Calculated properties

At the r2SCAN+SOC level, the tin mercury sulfide SnHgS2 (space group P-1) (remark: doubtful: it includes the strain energy of another functional's geometry) shows a formation energy of -0.31 eV per atom.
At the DFT (PBEsol) level, the (110) facet of Hf-In compound Hf5In3 (space group P4/mmm) (4.3 Å thin film) shows a surface energy of 1.61 J/m².